Calculated properties

SiO₂ film on (11̄00)-oriented 4H-SiC, C on Si's site (charge +1; spin moment 1 μB; 2.3 Å into the 4H-SiC from the interface; nearest its centre are C at 0.0 Å, C at 1.5 Å and C at 1.5 Å) in a stack; PBEsol on HSE06 geometries (remark: atoms' shifts narrowly missed their lab check; one small model of the interface); initial-state ΔBE(C 1s) due to the defect (single atom, lower ΔBE of 2 site types 1.5 Å from defect center): 1.47 eV; initial-state contribution to the defect-induced C 1s binding-energy shift ΔE_B of an individual atom 1.5 Å from the defect center (algebraically higher of 2 distinct shifts at that distance): 1.53 eV; defect-induced initial-state C 1s CLS of a single atom at 1.6 Å from the centre of the defect: 1.45 eV; defect-induced initial-state Si 2p CLS of a single atom at 2.7 Å from the centre of the defect: 0.64 eV; initial-state contribution to the defect-induced Si 2p binding-energy shift ΔE_B of an individual atom 2.8 Å from the defect center (algebraically 3rd highest of 3 distinct shifts at that distance): 0.41 eV; defect-induced Si 2p XPS binding energy shift in the initial-state approximation for an atom located 2.8 Å from the center of the defect, ranked 2nd of the 3 types there in descending order of value: 0.52 eV